Simulation summary

free-standing (111) slab of polar orthorhombic (Pca21) Hf0.5Zr0.5O2 with 8 cation layers, polar axis c, Hf and Zr in alternate planes, in-plane lattice relaxed, with areas as cut, bare by r²SCAN+rVV10 (remark: not checked against measurements) => mean cation Bader charge in cation layer 7 (counted from the polarization's positive face) 2.68 e, mean cation Bader charge in cation layer 8 (counted from the polarization's positive face) 2.64 e
a free-standing (011) film of 8 cation layers cut from polar orthorhombic (Pca21) HfO2, polar axis c, with 1 × (O replaced by 2 F) on each face per 37 Å² cell by r²SCAN+rVV10 (remark: not checked against measurements; it may have no barrier to the lower form; only metastable) => mean cation Bader charge in cation layer 7 (counted from the polarization's positive face) 2.69 e, mean cation Bader charge in cation layer 8 (counted from the polarization's positive face) 2.65 e